Calculated properties

compound  symmetry  method  result
CsCdIn2Cl5  I4/mcm  r2SCAN+rVV10  cesium 5p occupation number per atom 6.0; barycentre of the filled part of the Cs 5p band referenced to the valence band edge E_v -7.42 eV; cadmium 4d occupation number per atom 10; barycentre of the filled part of the Cd 4d band referenced to the valence band edge E_v -8.47 eV; indium 5s occupation number per atom 1.9; barycentre of the filled part of the In 5s band referenced to the valence band edge E_v -2.27 eV
Bi2Gd3O8  Cm  DFT (r2SCAN)  bismuth 6p occupation number per atom 1.3; barycentre of the filled part of the Bi 6p band referenced to the valence band edge E_v -4.53 eV; oxygen 2p occupation number per atom 4.9; barycentre of the filled part of the O 2p band referenced to the valence band edge E_v -2.95 eV
RhZrSi3  Cmmm  DFT (r2SCAN)  zirconium 4d occupation number per atom 3.1; barycentre of the filled part of the Zr 4d band referenced to the Fermi energy -2.39 eV; rhodium 4d occupation number per atom 8.4; barycentre of the filled part of the Rh 4d band referenced to the Fermi energy -3.92 eV; silicon 3p occupation number per atom 2.8; barycentre of the filled part of the Si 3p band referenced to the Fermi energy -4.15 eV
Ba2CaZn3Ge4  P-4m2  DFT (r2SCAN)  barium 5p occupation number per atom 6.0; barycentre of the filled part of the Ba 5p band referenced to the Fermi energy -13.35 eV; zinc 3d occupation number per atom 10; barycentre of the filled part of the Zn 3d band referenced to the Fermi energy -7.19 eV; germanium 4s occupation number per atom 1.7; barycentre of the filled part of the Ge 4s band referenced to the Fermi energy -7.85 eV
V3Sc2O8  P-1  r2SCAN+U  scandium 3d occupation number per atom 1.1; barycentre of the filled part of the Sc 3d band referenced to the valence band edge E_v -4.63 eV; vanadium 3d occupation number per atom 3.1; barycentre of the filled part of the V 3d band referenced to the valence band edge E_v -2.92 eV; oxygen 2p occupation number per atom 5.0; barycentre of the filled part of the O 2p band referenced to the valence band edge E_v -4.26 eV
FrHS3  P21  r2SCAN+rVV10  hydrogen 1s occupation number per atom 0.6; barycentre of the filled part of the H 1s band referenced to the valence band edge E_v -6.33 eV; sulfur 3p occupation number per atom 4.4; barycentre of the filled part of the S 3p band referenced to the valence band edge E_v -3.31 eV
AmLaLiSbO6  P-1  DFT (r2SCAN)  americium 5f occupation number per atom 6.2; barycentre of the filled part of the Am 5f band referenced to the valence band edge E_v -0.63 eV; antimony 5s occupation number per atom 0.7; barycentre of the filled part of the Sb 5s band referenced to the valence band edge E_v -8.93 eV; antimony 5p occupation number per atom 1.0; barycentre of the filled part of the Sb 5p band referenced to the valence band edge E_v -5.80 eV
CrAsS  P213  DFT (r2SCAN)  sulfur 3p occupation number per atom 4.5; barycentre of the filled part of the S 3p band referenced to the valence band edge E_v -3.73 eV
Pd12RhMn3  P4/mmm  DFT (r2SCAN)  manganese 3d occupation number per atom 5.4; barycentre of the filled part of the Mn 3d band referenced to the Fermi energy -2.86 eV; rhodium 4d occupation number per atom 8.2; barycentre of the filled part of the Rh 4d band referenced to the Fermi energy -2.40 eV; palladium 4d occupation number per atom 9.3; barycentre of the filled part of the Pd 4d band referenced to the Fermi energy -2.73 eV
Tl3Fr2Sb  C2/c  DFT (r2SCAN)  thallium 6s occupation number per atom 1.7; barycentre of the filled part of the Tl 6s band referenced to the Fermi energy -5.70 eV; thallium 6p occupation number per atom 1.7; antimony 5s occupation number per atom 1.7; barycentre of the filled part of the Sb 5s band referenced to the Fermi energy -8.28 eV; antimony 5p occupation number per atom 3.6
PuRu2Si2  I4/mmm  DFT (r2SCAN)  silicon 3p occupation number per atom 2.6; barycentre of the filled part of the Si 3p band referenced to the Fermi energy -3.53 eV
Sn2AlBa8  C2/m  DFT (r2SCAN)  barium 5p occupation number per atom 6.0; barycentre of the filled part of the Ba 5p band referenced to the Fermi energy -14.66 eV; aluminum 3p occupation number per atom 3.4; barycentre of the filled part of the Al 3p band referenced to the Fermi energy -0.92 eV; tin 5s occupation number per atom 1.7; barycentre of the filled part of the Sn 5s band referenced to the Fermi energy -6.82 eV